First-principles data

Within AM05, Ti2ZnN (P63/mmc) is found to have a lowest q = 0 optical phonon frequency ν_opt (minus sign if imaginary) of 81.23 cm-1.
RbCa2Cl5 (#71) was studied in PET-MAD-S 1.6+D3(BJ) (machine-learned potential) (remark: without LO-TO splitting), where its top zone-centre optical mode equals 271 cm-1.
Within DFT-LDA, VPdGa2 (P4/mmm) (on the lattice of VNiGa2) is found to have a density of states within about 0.2 eV of the Fermi energy of 0.511 states/eV per atom and a mean Fermi velocity ⟨vF⟩ of 3.904 10⁵ m/s.
Within PET-OMat-S (machine-learned potential), Ti2In (#63) (ε_biax = -0.75% in the (001) plane) (remark: without LO-TO splitting) is found to have a top zone-centre optical mode of 264 cm-1.
HfAg5 (#123) (ε_biax = +1% in the (001) plane) was studied in r2SCAN meta-GGA, where its lattice parameter along the a axis equals 2.991 Å, its cell length c equals 12.12 Å, its ρ_calc equals 11.00 g/cm^3, its ⟨dNN⟩ equals 2.904 Å, its minimum distance from Ag to its nearest neighbors equals 2.881 Å and its longest Ag–neighbour distance in the first coordination sphere equals 2.996 Å.
Within HSE06 hybrid DFT, Be2Si2BiSb3 (#5) is found to have a volume per atom of 24.9 A^3/atom.
BaIr2As2 (#139) was studied in DFT (PBEsol), where its lowest q = 0 optical phonon frequency ν_opt (minus sign if imaginary) equals 78.97 cm-1.
Nb2VC3 (#123) was studied in DFT (PBEsol), where its c33 equals 694.8 GPa, its c44 equals 176.7 GPa, its Hill-averaged Poisson ratio equals 0.223, its longitudinal wave speed cL in a polycrystal equals 9.084 km/s, its aggregate shear-wave velocity VS equals 5.421 km/s and its elastic-constant Debye temperature TD equals 819.3 K.